r2SCAN+U gives orthorhombic In2VO5 [Pna21] (T/K = 600) a frequency below which heat is carried (50%) of 60 cm-1 and a frequency below which heat is carried (90%) of 223 cm-1.